crystal & symmetry & theory & result \\
\hline
Ca₂CrRhO₆ (calcium chromium rhodium oxide) & P2₁/c & r²SCAN+U & magnetization 0.11 T; spin polarization at EF 100 % \\
Hf-V-Pd compound HfVPd₁₄ & P4/mmm & r²SCAN & magnetization 0.070 T; spin polarization at EF 15 % \\
Zr2CoCu & Fm-3m & r²SCAN & magnetization 0.062 T; spin polarization at EF 18 % \\
Fr₃WF₇ (francium tungsten fluoride) & P4/mbm & r²SCAN+U & magnetization 0.095 T \\